Bi2B6O9 in P321
functional: r2SCAN+rVV10
E_form: -2.21 eV per atom

ReCoCu2AuGe in #157
functional: r2SCAN
magnetic moment: 0.01 μ_B/atom

Ti4Mn2InSn in P-4m2, (112) surface
functional: r2SCAN
workfunction: 4.41 eV

Bi2CoO4 in #70
functional: HSE06
theoretical smallest direct band-gap energy Eg,dir: 1.88 eV

ordered Hf0.5Ti0.5(2 1 0) slab in #221
functional: PBEsol
workfunction: 3.77 eV

LiAl5S8 in #216
functional: r2SCAN
bulk modulus K: 83 GPa

WMo4ReC6 in #189
functional: r2SCAN
magnetic moment: 0.00 μ_B/atom

Sc2VN3 in #12, double counting: fixed, bands: pbesol, kelvin: 600
functional: PBEsol+DMFT at 600 K with a fixed double counting
magnetic-ion character at the poorer band edge in DMFT, set to 0 if gapless or if a wide band determines the gap: 0.00 %